Computed values

Within r2SCAN, the tantalum tungsten molybdenum silicide Ta$_2$WMo$_2$Si$_3$ (space group C2/c) is found to have an average DOS within approximately ±0.4 eV of the Fermi level of 0.463 states/eV per atom.

Within HSE06, a neutral $\mathrm{V_{Sc}}$ center in Sc-Rh-Ga compound ScRh$_4$Ga$_3$ (space group R$\bar{3}$m) (32-atom cell) is found to have an average DOS within approximately ±0.4 eV of the Fermi level of 0.157 states/eV per atom.

A neutral Te-on-Hf antisite in HfZrCTe (space group P-3m1) (32-atom cell) was studied in HSE06, where its average DOS within approximately ±0.4 eV of the Fermi level equals 0.230 states/eV per atom.

I substituting for Se in Pd5HgSe (space group P4/mmm) (1 in 4) was studied in PBEsol, where its average DOS within approximately ±0.4 eV of the Fermi level equals 0.385 states/eV per atom.

A $\mathrm{Mo_{Ta}}$ center in zirconium tantalum tungsten carbide Zr$_2$TaWC$_4$ (space group P2/m) (1 in 4) was studied in r2SCAN, where its average DOS within approximately ±0.4 eV of the Fermi level equals 0.295 states/eV per atom.

Within HSE06, a neutral $\mathrm{B_{i}}$ center in magnesium yttrium telluride MgY$_4$Te$_5$ (space group I4/m) (30-atom cell) is found to have an average DOS within approximately ±0.4 eV of the Fermi level of 0.361 states/eV per atom.

A neutral $\mathrm{V_{Cs}}$ center in cesium bismuth fluoride Cs$_2$BiF$_6$ (space group P$\bar{3}$m1) (27-atom cell) was studied in r2SCAN+D3(BJ)-ATM+SOC (remark: doubtful: the average over energy may be far from the value at the Fermi level itself, and can even change the other way), where its average DOS within approximately ±0.4 eV of the Fermi level equals 0.316 states/eV per atom.

Within HSE06, P substituting for Se (site 3 of 4) in TiMo3Se8 (space group Pmm2) (1 in 16) is found to have an average DOS within approximately ±0.4 eV of the Fermi level of 0.273 states/eV per atom.

Within HSE06, Rh2PtAl4 (space group C2/m) is found to have an average DOS within approximately ±0.4 eV of the Fermi level of 0.227 states/eV per atom.

A $\mathrm{Bi_{Sn}}$ center in Mg-Ru-Pd-Sn compound Mg$_3$RuPd$_2$Sn$_3$ (space group P$\bar{6}$2m) (1 in 9) was studied in HSEsol, where its average DOS within approximately ±0.4 eV of the Fermi level equals 0.320 states/eV per atom.

A $\mathrm{Sn_{Al}}$ center (site 1 of 3) in Al$_3$As$_2$GaN$_2$ (space group Pm) (1 in 12) was studied in rMS-RPBEl, where its average DOS within approximately ±0.4 eV of the Fermi level equals 0.092 states/eV per atom.

A neutral $\mathrm{V_{Ti}}$ center in Ti-Nb-Ga compound TiNb$_2$Ga$_4$ (space group I4/mmm) (28-atom cell) was studied in SOGGA, where its average DOS within approximately ±0.4 eV of the Fermi level equals 0.481 states/eV per atom.

Within LDA, AsNi$_{11}$Si$_4$ (space group Amm2) (close pair) is found to have an average DOS within approximately ±0.4 eV of the Fermi level of 0.652 states/eV per atom.

Within r2SCAN, a $\mathrm{Nb_{Al}}$ center in NiAs-type aluminium phosphide (1 in 24) is found to have an average DOS within approximately ±0.4 eV of the Fermi level of 0.203 states/eV per atom.

Within LDA, a neutral C interstitial in NiAg2Cu5 (space group Pmmm) (32-atom cell) is found to have an average DOS within approximately ±0.4 eV of the Fermi level of 0.370 states/eV per atom.

Within PBEsol, Hf substituting for Ca in CaCuPtGe2 (space group I-4m2) (1 in 5) is found to have an average DOS within approximately ±0.4 eV of the Fermi level of 0.433 states/eV per atom.

Within rVV10, V substituting for Sn (site 1 of 4) in Sn4S3SeTe4 (space group P3m1) (1 in 12) is found to have an average DOS within approximately ±0.4 eV of the Fermi level of 0.513 states/eV per atom.

Within r2SCAN, Hf substituting for Ti (next to 12 Co, 2 Ta and 2 Ti) in Ti2TaMoCo8 (space group Pmm2) (1 in 4) (remark: doubtful) is found to have an average DOS within approximately ±0.4 eV of the Fermi level of 0.997 states/eV per atom, a spin polarization near E$_F$ of -21.72 %, a total magnetization of the cell of 23.36 μB and a maximum local spin moment of 1.606 μB.

the iridium indium oxide IrIn$_8$O$_8$ (space group I4/mmm) was studied in LDA, where its average DOS within approximately ±0.4 eV of the Fermi level equals 0.341 states/eV per atom and its maximum local spin moment equals 0.000 μB.

Within PBEsol, Bi substituting for Se (next to 1 Sn and 2 Ta) in a sheet of TaSnSSe3 (4.17% Bi) is found to have an average DOS within approximately ±0.4 eV of the Fermi level of 0.310 states/eV per atom.

the Cu-Ir-Al compound CuIr$_2$Al$_4$ (space group P4/mmm) was studied in PBEsol, where its average DOS within approximately ±0.4 eV of the Fermi level equals 0.363 states/eV per atom.

A neutral $\mathrm{Vac_{Pd}}$ center (site 2 of 5) in V-Pd-Ga compound VPd$_{14}$Ga (space group P4/mmm) (32-atom cell) was studied in PBEsol, where its average DOS within approximately ±0.4 eV of the Fermi level equals 1.177 states/eV per atom, its spin polarization near E$_F$ equals 8.27 % and its maximum local spin moment equals 0.792 μB.

the Ti-Ga compound Ti$_2$Ga (space group Cmcm) was studied in HSEsol, where its average DOS within approximately ±0.4 eV of the Fermi level equals 0.591 states/eV per atom.

Ta substituting for Hf in HfCoAl2 (space group P4/mmm) (1 in 8) was studied in optB86b-vdW, where its average DOS within approximately ±0.4 eV of the Fermi level equals 0.631 states/eV per atom, its spin polarization near E$_F$ equals -2.68 % and its maximum local spin moment equals 0.398 μB.

A $\mathrm{Cd_{Ag}}$ center in CuAl2-type AgIn$_2$ (25% Cd) was studied in PBEsol+SOC, where its average DOS within approximately ±0.4 eV of the Fermi level equals 0.375 states/eV per atom.

Within SOGGA11, a neutral $\mathrm{V_{O}}$ center (site 2 of 3) in nickel thallium lead oxide NiTl$_2$PbO$_6$ (space group C2) (30-atom cell) is found to have an average DOS within approximately ±0.4 eV of the Fermi level of 0.290 states/eV per atom, a spin polarization near E$_F$ of -12.07 %, a total magnetization of the cell of 2.007 μB and a maximum local spin moment of 1.492 μB.

A $\mathrm{In_{Al}}$ center in U-Ni-Al compound UNi$_4$Al (space group F$\bar{4}$3m) (1 in 4) was studied in HSE06, where its average DOS within approximately ±0.4 eV of the Fermi level equals 0.705 states/eV per atom.

Within PBEsol, the Zr-Rh compound ZrRh (space group Cmcm) is found to have an average DOS within approximately ±0.4 eV of the Fermi level of 0.591 states/eV per atom, a G$_H$ of 53.61 GPa, a Young's modulus E in the Hill approximation of 146.1 GPa, a ν (Hill average) of 0.363, a longitudinal sound velocity v$_l$ (polycrystalline) of 5.219 km s⁻¹ and a polycrystalline transverse sound velocity of 2.422 km s⁻¹.

Within HSE06, the titanium zinc oxide Ti$_3$Zn$_2$O (space group P4$_1$32) is found to have an average DOS within approximately ±0.4 eV of the Fermi level of 0.649 states/eV per atom, a G$_H$ of 93.52 GPa, a Young's modulus E in the Hill approximation of 233.4 GPa, a stiffness matrix element C11 of 285.2 GPa, a stiffness matrix element C12 of 88.91 GPa and a stiffness matrix element C44 of 90.57 GPa.

Within HSE06, a $\mathrm{Sb_{Sn}}$ center (site 1 of 2) in Ba-Au-Sn compound Ba$_2$AuSn$_3$ (space group Fmmm) (1 in 12) is found to have an average DOS within approximately ±0.4 eV of the Fermi level of 0.281 states/eV per atom.

the Pd-Co-Ni-Sn compound Pd$_2$CoNi$_3$Sn$_8$ (space group P1) was studied in PBEsol, where its average DOS within approximately ±0.4 eV of the Fermi level equals 0.473 states/eV per atom, its G$_H$ equals 48.09 GPa, its Young's modulus E in the Hill approximation equals 126.7 GPa, its maximum phonon frequency at Γ (simulation cell) equals 224.8 1/cm, its mixing energy relative to PdNi$_2$Sn$_4$ and PdCo$_2$Sn$_4$ in the C2/m structure equals 0.010 meV/atom and its ν (Hill average) equals 0.317.

AlAsGa$_6$Sb$_6$ (space group R3m) was studied in PBEsol, where its average DOS within approximately ±0.4 eV of the Fermi level equals 0.050 states/eV per atom.